Simulation summary

HSE06 gives AgCd2InSe4 in Cm a computed E_gap of 0.75 eV.